First-principles data

At the RPBE level, SiC [P63mc, No. 186] (polytype 4H, laterally constrained uniaxial deformation normal to (0001)) shows a true tensile stress (at 1.2% tensile strain) of 6.05 GPa, a true tensile stress (at 3% tensile strain) of 14.4 GPa, a true tensile stress (at 6% tensile strain) of 26.4 GPa, a true tensile stress (at 9% tensile strain) of 35.5 GPa, a true tensile stress (at 12% tensile strain) of 41.2 GPa and a true tensile stress (at 15% tensile strain) of 42.7 GPa.
At the PBEsol ΔSCF on r2SCAN geometries level, Na on Hf's site in monoclinic HfO2 [P21/c] (charge -3, atom: Hf with 7 O at 1.97 to 2.32 Å, 3.2 Å from the defect) (remark: such values missed their lab check, which had only other elements; the frozen core may make Hf's shifts 10 to 20% too large) shows a core-level Hf 4f binding-energy shift (relative to the perfect crystal) of -0.87 eV.
At the transition-state theory on rev-vdW-DF2//r2SCAN+rVV10 (no better than guessing on published processes) level, the initial uptake of PCl3 with no inhibitor on Si0.5Ge0.5(100)-(2×1), with one H on each dimer atom versus amorphous SiO2 with 4.1 OH per nm² (precursor partial pressure 10 Pa) (remark: this method missed its lab check on sticking probabilities; first steps on ideal surfaces, not a film's selectivity; one patch of a glass that a learned potential made; the limits are for a further step that takes 1 s or no time; the slab has a lower form; this approach missed its lab check on selectivity; uptake on H-terminated SiGe may be too low) shows a lower limit of log10 of the uptake rate on H-terminated SiGe over that on SiO2 (400 °C) of -2.3, a lower limit of log10 of the uptake rate on H-terminated SiGe over that on SiO2 (500 °C) of -2.9, a lower limit of log10 of the uptake rate on H-terminated SiGe over that on SiO2 (600 °C) of -4.1, a upper limit of log10 of the uptake rate on H-terminated SiGe over that on SiO2 (400 °C) of -0.3, a upper limit of log10 of the uptake rate on H-terminated SiGe over that on SiO2 (500 °C) of -0.3 and a upper limit of log10 of the uptake rate on H-terminated SiGe over that on SiO2 (600 °C) of -0.3.
According to RPBE//rev-vdW-DF2, CCCC on Si-terminated RhSi(011) (MnP prototype, axes b < a < c) (remark: the same calculation in rev-vdW-DF2 missed its lab check) has a formation energy (against CH4(g) and H2(g)) of 9.12 eV.
According to r²SCAN, Pca21-phase Hf0.5Zr0.5O2 with yttrium on 6.25% of its cation sites, 1.56% of its O sites vacant to compensate and a further 3.12% vacant without compensation (σ = 0, Hf15Zr15Y2O61 SQS (one configuration), homogeneous P reversal through Pbcm, O anions traversing the metal planes) (remark: not checked against measurements) has a switching barrier of 158.2 meV per formula unit, an energy of the reversed state relative to the start, with the dopants left in place of 16.8 meV per formula unit and a spontaneous polarization (half the charge switched along c) of 67.7 μC/cm².
At the r2SCAN on r2SCAN+rVV10 geometries level, the reaction Si-H + HF → Si-F + H2 of one molecule with one Si-H bond in hydrogenated a-SiCN containing 21 atom % H (Si46N32C26H28 supercell) (at one 1.49 Å bond picked as typical, with the attacked Si bonded to H at 1.49, N at 1.80, C at 1.88 and C at 1.96 Å, and the leaving H to 1 Si) (remark: not checked against measurements; the glass is a bond-switching model; this glass's gap and easiest reactions may be those of defects) shows an energy of the molecule beside the bond before it reacts (relative to the free gas and the empty glass) of -0.40 eV.
At the r2SCAN+rVV10 level, the etch step HF(g) → F (on 1 W) + H (on 1 O) (HF splitting its H-F bond, starting over W and O) on bare monoclinic WO3(001) (1.08 nm² cell) shows a F-H distance at the transition state (a bond that the reaction breaks) of 1.19 Å and a lower bound on the transition state's imaginary frequency of 699 cm-1.
According to ωB97M-V//ωB97X-D3(BJ), gaseous LaF⁻ (anion of: lanthanum monofluoride) has a ground-state spin multiplicity of 2.
At the r2SCAN ΔSCF on r2SCAN+rVV10 geometries level, an I atom (bonded to 3 Cu of the surface; one of 2 alike) of intact adsorbed SiH2I2 on pristine Cu(111) (surface concentration Γ = 1.14 nm⁻²) (remark: not checked against measurements; partly dissociated, with a bond stretched by over 18%; at best metastable, as a reacted form is lower) shows a core-level I 3d5/2 binding-energy shift (relative to I bonded to Si in gaseous SiH2I2, after adding the adsorbate-free surface's work function) of -2.12 eV, an initial-state part of the I 3d5/2 shift (relative to I bonded to Si in gaseous SiH2I2, after adding the adsorbate-free surface's work function) of 0.89 eV and a final-state (screening) part of the I 3d5/2 shift (relative to I bonded to Si in gaseous SiH2I2, after adding the adsorbate-free surface's work function) of -3.01 eV.
According to r²SCAN, an O atom (bonded to 2 In and 1 Ga at 1.84 to 2.14 Å) in amorphous indium gallium zinc oxide with an atomic ratio of In:Ga:Zn = 5:1:3 (defect-free, melt-quenched sample 2) (remark: such values missed their lab check; a learned potential made the glass) has a quadrupole coupling C_Q of ¹⁷O of 5.37 MHz and a field-gradient asymmetry η of 0.53.
At the r2SCAN + one-dimensional multiphonon theory with HSE06 coupling level, a Se substitutional on O (Se_O) in InGaZnO4 [P2/m, No. 10] (with an ordered cation distribution, O site with local environment 1 Ga + 3 In, mean neighbour distance 2.15 Å, net spin moment 1 μB when the charge is +1 and 0 μB when it is 0, in a metastable geometry when it is +1) (remark: one charge is never the lowest (negative U); from an extrapolated curve; other routes probably dominate; such values missed their lab check badly, and real capture can be far faster) shows a direct multiphonon capture cross-section at 300 K (hole capture at charge 0) of 2.9e-18 cm².
At the r2SCAN ΔSCF on r2SCAN+rVV10 geometries level, a C atom (in C8H20N2Si; bonded to N and 3 C; C-N 1.48 Å, C-C 1.53 Å) of reacted SiH2(NHtBu)2 (split into C8H21N2Si (on Ru) and H (on Ru)) on pristine Ru(0001) (surface concentration Γ = 0.63 nm⁻²) (remark: its lab check passed, but had no case like this; other products may be lower; a charge-transfer final state, so the main line may lie higher) shows a core-level C 1s binding energy (from the Fermi level, calibrated to one measured line) of 286.01 eV.
At the r2SCAN+rVV10 level, the reaction S-S + HF → S-F + H-S of one molecule with one S-S bond in amorphous GeS2 (at one 2.05 Å bond picked as typical, with the attacked S bonded to 1 S and 1 Ge, and the leaving S to 2 S at an angle of 107° to the bond, at the transition state) (remark: a learned potential made the glass; other bonds change too; the highest of 2 saddles; a higher saddle may lie on the way) shows an imaginary wavenumber with the rest of the glass held still of 921 cm-1, a distance from the attacked S to the leaving S of 2.75 Å, a distance from the attacked S to the molecule's F of 1.73 Å, a distance from the molecule's F to the transferred H of 2.80 Å and a distance from the leaving S to the transferred H of 1.74 Å.
According to r2SCAN+rVV10, HCl on OH/H-terminated GaAs(110), one OH per top Ga and one H per top As (coverage 0.74 per nm², reacted: split into Cl (on Ga) and OH2 (with OH from the surface, unbound), 1 Cl-H bond opened) (remark: the surface is metastable, as it has a lower form) has a nonlocal dispersion term of the adsorption energy of -0.14 eV.
According to r²SCAN, a Ge–Na defect pair (Ge_Si–Na_i) in alpha-quartz SiO2 (charge +1, atom: Ge with 4 O at 1.73 to 1.76 Å, part of the defect) has a Bader charge of Ge (ground state) of 2.57 e.
According to r²SCAN, one H atom captured in an O vacancy in a-InGaZnO_x (In:Ga:Zn = 1:3:6) (H attached to both Ga (1.61 Å) and Zn (2.08 Å), 2.59 Å from the closest O, charge state q = +1) (remark: a learned potential made the glass; this method's wavenumbers just missed their lab check) has a highest harmonic wavenumber of H of 1680 cm-1 and a Bader charge of H of -0.45 e.
According to scalar-relativistic r2SCAN, a free pair of neutral beryllium and boron atoms (lowest-energy state found, μ > 0 for B(δ+) polarity) has a dipole moment (0.6 Å apart) of -1.55 D, a dipole moment (0.7 Å apart) of -1.84 D, a dipole moment (0.8 Å apart) of -2.01 D, a dipole moment (0.9 Å apart) of -2.01 D, a dipole moment (1 Å apart) of -1.91 D and a dipole moment (1.1 Å apart) of -1.70 D.
At the ωB97M-V//r2SCAN+rVV10 level, the reaction Hf(CO)* + 4 F* → Hf vacancy + HfF4(CO)(g) at a top Hf atom (originally bonded to 6 F) on amorphous HfF4 (cell area 1.39 nm²) (remark: not checked against measurements; one site of one small amorphous model) shows a desorption energy of the etch product of 3.22 eV.
At the HSE06 ΔSCF level, an O atom (bonded to 4 Al at 1.88 to 2.15 Å; 1.8 Å into the amorphous Al2O3 from the interface) in a stack of Al2O3 on the As-terminated (001) face of In0.5Ga0.5As (remark: atoms' shifts narrowly missed their lab check; one small model of the interface; the alloy is an ordered stand-in) shows a core-level O 1s binding-energy shift (relative to the mean line inside the amorphous Al2O3) of -0.45 eV.
According to ωB97M-V/C-PCM//B3LYP-D4, the aqueous cleavage of the Hf-O bond of Hf(OH)3-OAl(OH)2(H2O) (a cluster model of doped or mixed HfO2) by F⁻ (3 extra explicit H2O, [etchant] = 1 M, incoming ligand coordinates to the metal first) (remark: this method missed its lab check; includes the metal's uptake of water; the metal may hold too few waters; forms with a further bridge, which can be much lower, were left out) has a Gibbs energy of the reactant complex relative to the separated reactants (25 °C) of -108.5 kJ/mol, a Gibbs energy of the first transition state relative to the separated reactants (Hf-F forms, 25 °C) of -66.7 kJ/mol, a Gibbs energy of the intermediate relative to the separated reactants (with the bond whole and a new group other than water on the metal, 25 °C) of -143.4 kJ/mol, a Gibbs energy of the second transition state relative to the separated reactants (Hf-O breaks, 25 °C) of -71.8 kJ/mol and a Gibbs energy of the product complex relative to the separated reactants (25 °C) of -129.0 kJ/mol.
According to transition-state theory on r2SCAN+rVV10, the reaction Mg (adatom) + In (top layer) → Mg (top layer) + In (adatom) (an adatom's exchange into the top layer) on clean InN(10-10) surface (surface supercell of 1.61 nm²) (remark: not checked against measurements) has a log10 of the rate constant of crossing the barrier in s⁻¹ (400 °C) of 6.8, a log10 of the rate constant of crossing the barrier in s⁻¹ (550 °C) of 7.9 and a log10 of the rate constant of crossing the barrier in s⁻¹ (700 °C) of 8.6.
According to harmonic transition-state theory on rev-vdW-DF2, CH2NH2(ads) → CH2NH(ads) + H(ads) on the Mo(111) surface (remark: this method missed its lab check on barriers) has a log10 of the forward rate constant in s⁻¹ (200 °C) of 6.1, a log10 of the forward rate constant in s⁻¹ (300 °C) of 7.3, a log10 of the forward rate constant in s⁻¹ (400 °C) of 8.2 and a log10 of the backward rate constant in s⁻¹ (300 °C, per site at unit coverages) of 0.9.
According to ωB97X-D3(BJ), gaseous MoH(OSiH(OSiH3)2)Cp2 has a dipole moment of 4.79 D.
According to HSE, an O interstitial (O_i) in GaN (charge -1, spin 1/2, about Cs symmetry, nucleus: O with 3 Ga at 1.80 to 2.11 Å, part of the defect, 2.1 Å from the atom with the most spin) (remark: this charge is never the stable one; the sign means little, as η is near 1) has a quadrupole coupling eQVzz/h of ¹⁷O of 2.62 MHz and a field-gradient asymmetry η of 0.90.